Computed values

compound & symmetry & case & functional & result & measured \\
\hline
Co3Sn2S2 & R-3m & - & DFT (PBEsol) & lattice constant a 5.296 Å; c-axis lattice parameter 12.97 Å; crystallographic density Dx 7.564 g/cc; mean nearest-neighbour distance 2.287 Å; shortest S–neighbor distance in the first coordination shell 2.142 Å; largest S–ligand distance in the first coordination shell 2.142 Å & a = 5.369 Å (rhombohedral, 300 K), density = 7.23 g/cm³ (rhombohedral, calculated from lattice parameters) \\
CuPt-ordered In0.5Ga0.5Sb & - & under uniaxial strain of +1% in the [11-20] direction & DFT (PBEsol) & lattice constant a 4.465 Å; c-axis lattice parameter 21.89 Å; crystallographic density Dx 5.603 g/cc; mean nearest-neighbour distance 2.694 Å; shortest In–neighbor distance in the first coordination shell 2.779 Å; largest In–ligand distance in the first coordination shell 2.819 Å & - \\